Calculated properties

Within PW6B95-D3(BJ)//ωB97X-D3(BJ) (ωB97X-V for some structures), the gas-phase silylation reaction WOF4 + SiHCl3 → WO(SiCl3)F3 + HF (remark: not checked against measurements) is found to have a singlet TS enthalpy relative to isolated reactants (T = 298 K) of 201.6 kJ mol⁻¹.

the ligand-exchange reaction Co(tmeda)Cl2(g) + SiH2Cl2(g) → CoH(tmeda)Cl(g) + SiHCl3(g) (tmeda: tetramethylethylenediamine) was studied in r²SCAN-D4//ωB97X-D3(BJ) (remark: not checked against measurements; the saddle lies below the separated products), where its quartet-path enthalpy barrier at 298 K measured from the separated reactants equals 58.9 kJ mol⁻¹.

the gas-phase silylation Co(Me-amd)2 + Si2H6 → Co(Me-amd)(SiH3) + SiH3N(C(CH3)(NCH3))(CH3) (Me-amd: N,N'-dimethylacetamidinate) was studied in r²SCAN-D4//ωB97X-D3(BJ) (remark: not checked against measurements; the saddle lies below the separated products), where its quartet-path enthalpy barrier at 298 K measured from the separated reactants equals 0.9 kJ mol⁻¹.

the formation of MoH(CH3O)Br4 from MoBr4 and CH3OH by gas-phase oxidative addition was studied in CCSD(T)//ωB97X-D3(BJ) (remark: the same calculation in ωB97M-V missed its lab check on activation energies; spin-contaminated; its basis overbinds saddles with such heavy atoms, so the barrier is probably too low), where its singlet TS enthalpy relative to isolated reactants (T = 298 K) equals 170.9 kJ mol⁻¹.

Within PBE0-D3(BJ)//ωB97X-D3(BJ), the gas-phase abstraction NbH3Cp2 + NH2 → NbH2Cp2 + NH3 (remark: the same calculation in ωB97M-V missed its lab check on activation energies) is found to have an activation enthalpy ΔH‡ at 298 K for the doublet pathway from isolated reactants of -15.9 kJ mol⁻¹.

the gas-phase oxygen transfer TaHCp2 + N2O → TaH(O)Cp2 + N2 was studied in ωB97M-V//ωB97X-D3(BJ) (remark: this method missed its lab check on activation energies; strong spin-orbit coupling is left out; a far lower saddle may exist), where its singlet TS enthalpy relative to isolated reactants (T = 298 K) equals -4.5 kJ mol⁻¹.

Within PW6B95-D3(BJ)//ωB97X-D3(BJ), the gas-phase abstraction Ti(CH3)2Cp2 + O → Ti(CH2)(CH3)Cp2 + OH (remark: the same calculation in ωB97M-V missed its lab check on activation energies) is found to have a 298 K activation enthalpy for the triplet channel measured from the separated-reactant asymptote of -19.0 kJ mol⁻¹.

the reaction MoOCl4 + CH3C(O)OH → MoO(CH3C(O)O)Cl3 + HCl in the gas phase was studied in PW6B95-D3(BJ)//ωB97X-D3(BJ) (remark: the same calculation in ωB97M-V missed its lab check on activation energies; the saddle lies below the separated products), where its singlet TS enthalpy relative to isolated reactants (T = 298 K) equals -10.6 kJ mol⁻¹.